{"compound": "HfWS3Se", "space_group": "No. 160", "system": "at the lattice parameters of TiWS3Se", "method": "SCAN+rVV10", "density of states N(E) averaged over approximately EF ± 0.2 eV [states/eV per atom]": 0.214}
{"compound": "Y2OsPt3Si4", "space_group": "No. 115", "system": "under biaxial strain of -1.2% in the (001) plane", "method": "GGA-PBEsol", "density of states N(E) averaged over approximately EF ± 0.2 eV [states/eV per atom]": 0.338, "strain energy [meV per atom]": 4.118, "⟨σ∥⟩ (tension positive) [GPa]": -3.231}
{"compound": "Mo4Al3", "space_group": "No. 69", "method": "HISS", "density of states N(E) averaged over approximately EF ± 0.2 eV [states/eV per atom]": 0.410}
{"compound": "WPd6Ga", "space_group": "P4/mmm", "system": "+2% biaxial strain in the (100) plane, other dimensions held", "method": "r²SCAN", "density of states N(E) averaged over approximately EF ± 0.2 eV [states/eV per atom]": 0.683, "strain energy [meV per atom]": 15.15, "⟨σ∥⟩ (tension positive) [GPa]": 7.760}
{"compound": "Y2NBi", "space_group": "P4/nmm", "system": "+4.5% shear strain between [100] and [001]", "method": "vdW-DF-C09", "density of states N(E) averaged over approximately EF ± 0.2 eV [states/eV per atom]": 0.110}
{"compound": "ZrMg2Ga", "space_group": "I4/mmm", "system": "on the lattice of ZrIn2Ga", "method": "SCAN", "density of states N(E) averaged over approximately EF ± 0.2 eV [states/eV per atom]": 1.016, "avg. Fermi velocity vF [10⁵ m/s]": 3.156}
{"compound": "Sc2Ga3", "space_group": "Immm", "method": "r²SCAN", "density of states N(E) averaged over approximately EF ± 0.2 eV [states/eV per atom]": 0.660}
{"compound": "In2Al3N3P2", "space_group": "No. 160", "method": "HSE", "density of states N(E) averaged over approximately EF ± 0.2 eV [states/eV per atom]": 0.055}
{"compound": "T′-phase lanthanum cuprate", "system": "+1.8% shear, axes [001] and [110]", "method": "mBEEF", "density of states N(E) averaged over approximately EF ± 0.2 eV [states/eV per atom]": 0.107, "strain energy [meV per atom]": 0.545, "shear stress [GPa]": 0.683}
{"compound": "FePtNi4", "space_group": "No. 65", "system": "under biaxial strain of +3% in the (100) plane", "method": "r²SCAN", "density of states N(E) averaged over approximately EF ± 0.2 eV [states/eV per atom]": 0.768, "spin polarisation in the vicinity of the Fermi level [%]": -60.11, "largest local magnetic moment (spin contribution) [Bohr magnetons]": 3.268, "strain energy [meV per atom]": 14.61, "⟨σ∥⟩ (tension positive) [GPa]": 6.353}
{"compound": "Pd3Al", "space_group": "Fm-3m", "method": "HSE", "density of states N(E) averaged over approximately EF ± 0.2 eV [states/eV per atom]": 0.273, "avg. Fermi velocity vF [10⁵ m/s]": 8.592}
{"compound": "Y3PdZn2Al3", "space_group": "No. 189", "method": "GGA-PBEsol", "density of states N(E) averaged over approximately EF ± 0.2 eV [states/eV per atom]": 0.684}
{"compound": "Ba3Pb2Ge2", "space_group": "No. 71", "method": "SCAN+rVV10", "density of states N(E) averaged over approximately EF ± 0.2 eV [states/eV per atom]": 0.573}
{"compound": "DyAgCu4", "space_group": "No. 216", "system": "under biaxial strain of -1% in the (111) plane", "method": "r²SCAN", "remark": "doubtful", "density of states N(E) averaged over approximately EF ± 0.2 eV [states/eV per atom]": 1.349}
{"compound": "CuCdGe2As4", "space_group": "No. 82", "system": "under biaxial strain of +1.2% in the (001) plane", "method": "WC", "remark": "doubtful: the average over energy may be far from the value at the Fermi level itself, and can even change the other way", "density of states N(E) averaged over approximately EF ± 0.2 eV [states/eV per atom]": 0.472}
{"compound": "ScNi2Ga7", "space_group": "I4/mmm", "method": "r²SCAN", "density of states N(E) averaged over approximately EF ± 0.2 eV [states/eV per atom]": 0.257}